| compound | system | method | remark | result |
|---|---|---|---|---|
| Ag-for-Si substitution at one site 4.5 Å below the Si-terminated hexagonal MoSi<sub>2</sub>(10-11) surface | - | r2SCAN+rVV10 on rescaled rev-vdW-DF2 geometries | the same calculation in rev-vdW-DF2 missed its lab check on pure metals | substitution energy of Ag for Si relative to bulk Ag and bulk Si 2.71 eV |
| single Zn-for-Sc substitution in the terminating Sc plane of ScSi(010) | axis convention c < a < b | RPBE on rescaled rev-vdW-DF2 geometries | the same calculation in rev-vdW-DF2 missed its lab check on pure metals | substitution energy of Zn for Sc relative to bulk Zn and bulk Sc 1.86 eV; solute segregation energy (zero at the corresponding site 4.8 Å deep, negative where this site is more stable) -0.68 eV |